Simulation summary

| formula | space group | case | theory | remark | result |
|---|---|---|---|---|---|
| stannous sulfide (SnS) | Cmcm | holes | r2SCAN + SOC | The undoped crystal's own electrons and holes change the coefficient by 10 μV/K or more up to 10¹⁹ per cm³ at 900 K, and the second set's often at heavier doping and lower temperature too. Those values hang on the gap, and on giving electrons and holes the same relaxation time. r2SCAN usually makes a gap too narrow. HSE06 gives these bands a gap of 1.31 eV | Seebeck coefficient at 300 K (doping 1e+18 per cm³) 602 μV/K; Seebeck coefficient at 300 K (doping 1e+19 per cm³) 403 μV/K; Seebeck coefficient at 300 K (doping 1e+20 per cm³) 207 μV/K; Seebeck coefficient at 300 K (doping 1e+21 per cm³) 49 μV/K |
| BaAg2GeSe3S | P1 | holes | HSE06 + SOC | - | Seebeck coefficient at 300 K (doping 1e+18 per cm³) 374 μV/K; Seebeck coefficient at 300 K (doping 1e+19 per cm³) 186 μV/K; Seebeck coefficient at 300 K (doping 1e+20 per cm³) 56 μV/K |
| ordered Mg0.75Zn0.25S | P-43m | holes | HSE06 + SOC | - | Seebeck coefficient at 300 K (doping 1e+18 per cm³) 652 μV/K; Seebeck coefficient at 300 K (doping 1e+19 per cm³) 455 μV/K; Seebeck coefficient at 300 K (doping 1e+20 per cm³) 266 μV/K; Seebeck coefficient at 300 K (doping 1e+21 per cm³) 112 μV/K |
| Rb6Si2O7 | P21/c | holes | r2SCAN + SOC | The holes are so heavy that they may hop rather than move in bands, which the calculation assumes | Seebeck coefficient at 300 K (doping 1e+18 per cm³) 674 μV/K; Seebeck coefficient at 300 K (doping 1e+19 per cm³) 476 μV/K; Seebeck coefficient at 300 K (doping 1e+20 per cm³) 280 μV/K; Seebeck coefficient at 300 K (doping 1e+21 per cm³) 96 μV/K |
| ordered In0.5Ga0.5N | I-42d | holes | HSE06 + SOC | - | Seebeck coefficient at 300 K (doping 1e+18 per cm³) 598 μV/K; Seebeck coefficient at 300 K (doping 1e+19 per cm³) 402 μV/K; Seebeck coefficient at 300 K (doping 1e+20 per cm³) 220 μV/K; Seebeck coefficient at 300 K (doping 1e+21 per cm³) 80 μV/K |
| scheelite-type rubidium perrhenate | - | electrons | HSE06 + SOC | - | Seebeck coefficient at 300 K (doping 1e+18 per cm³) -625 μV/K; Seebeck coefficient at 300 K (doping 1e+19 per cm³) -427 μV/K; Seebeck coefficient at 300 K (doping 1e+20 per cm³) -235 μV/K; Seebeck coefficient at 300 K (doping 1e+21 per cm³) -87 μV/K |
| Zn4SeS3 | P-43m | electrons | r2SCAN + SOC | - | Seebeck coefficient at 300 K (doping 1e+18 per cm³) -279 μV/K; Seebeck coefficient at 300 K (doping 1e+19 per cm³) -111 μV/K; Seebeck coefficient at 300 K (doping 1e+20 per cm³) -29 μV/K |
| aluminium orthophosphate (AlPO4) | I-4 | electrons | HSE06 + SOC | - | Seebeck coefficient at 300 K (doping 1e+18 per cm³) -419 μV/K; Seebeck coefficient at 300 K (doping 1e+19 per cm³) -227 μV/K; Seebeck coefficient at 300 K (doping 1e+20 per cm³) -76 μV/K |
| ScB3O6 | C2 | holes | r2SCAN + SOC | - | Seebeck coefficient at 300 K (doping 1e+18 per cm³) 610 μV/K; Seebeck coefficient at 300 K (doping 1e+19 per cm³) 412 μV/K; Seebeck coefficient at 300 K (doping 1e+20 per cm³) 221 μV/K; Seebeck coefficient at 300 K (doping 1e+21 per cm³) 72 μV/K |
| CuTaS3 | Pnma | holes | r2SCAN + SOC | The undoped crystal's own electrons and holes change the coefficient by 10 μV/K or more up to 10¹⁹ per cm³ at 600 K and up to 10²⁰ at 900 K, and the second set's often at heavier doping and lower temperature too. Those values, of which some even have their sign reversed, hang on the gap, and on giving electrons and holes the same relaxation time. r2SCAN usually makes a gap too narrow. HSE06 gives these bands a gap of 1.15 eV | Seebeck coefficient at 300 K (doping 1e+18 per cm³) 632 μV/K; Seebeck coefficient at 300 K (doping 1e+19 per cm³) 434 μV/K; Seebeck coefficient at 300 K (doping 1e+20 per cm³) 242 μV/K; Seebeck coefficient at 300 K (doping 1e+21 per cm³) 87 μV/K |
| ordered Cu3Ta0.5Nb0.5S4 | P-4m2 | electrons | HSE06 + SOC | - | Seebeck coefficient at 300 K (doping 1e+18 per cm³) -561 μV/K; Seebeck coefficient at 300 K (doping 1e+19 per cm³) -366 μV/K; Seebeck coefficient at 300 K (doping 1e+20 per cm³) -193 μV/K; Seebeck coefficient at 300 K (doping 1e+21 per cm³) -76 μV/K |
| ordered Cd0.2Zn0.8Te0.8Se0.2 | Imm2 | electrons | HSE06 + SOC | - | Seebeck coefficient at 300 K (doping 1e+18 per cm³) -225 μV/K; Seebeck coefficient at 300 K (doping 1e+19 per cm³) -77 μV/K; Seebeck coefficient at 300 K (doping 1e+20 per cm³) -23 μV/K |